Computed values

adsorbed layer of atomic nitrogen on the Si/Ti-terminated TiSi(210) surface, axes b < c < a, 5.1 N atoms/nm² by r2SCAN+rVV10 on rescaled rev-vdW-DF2 geometries (remark: the same calculation in rev-vdW-DF2 missed its lab check on pure metals) => average N adsorption energy referenced to gaseous NH3 less 3/2 H2, negative if exothermic -0.21 eV
a layer of atomic N on the Si/Ti-terminated Ti5Si3(0001) surface, 10.4 N atoms/nm² by RPBE on rescaled rev-vdW-DF2 geometries (remark: the same calculation in rev-vdW-DF2 missed its lab check on pure metals; metastable, as a structure with one of the layer's atoms under the surface lies lower) => average N adsorption energy referenced to gaseous NH3 less 3/2 H2, negative if exothermic 0.09 eV
a layer of atomic N on the Si-terminated hexagonal MoSi2(10-11) surface, 9.8 N atoms/nm² by RPBE on rescaled rev-vdW-DF2 geometries (remark: the same calculation in rev-vdW-DF2 missed its lab check on pure metals; the layer reconstructs the surface, and other reconstructions may be lower) => average N adsorption energy referenced to gaseous NH3 less 3/2 H2, negative if exothermic 0.47 eV
adsorbed layer of atomic nitrogen on the Al/Ni-terminated NiAl(110) surface, N at a coverage of 10.0 × 10¹⁸ atoms m⁻² by r2SCAN+rVV10 on rescaled rev-vdW-DF2 geometries (remark: the same calculation in rev-vdW-DF2 missed its lab check on pure metals; the layer reconstructs the surface, and other reconstructions may be lower; metastable, as a structure with a displaced host atom lies over 1 eV lower) => average N adsorption energy referenced to gaseous NH3 less 3/2 H2, negative if exothermic 0.94 eV